DFT results

In2GaAsPSb (space group P1) was studied in r2SCAN+D3(BJ), where its energy relative to the composition-weighted average of In2GaAs2Sb and In2GaP2Sb in their Cm forms equals -4.176 meV atom⁻¹.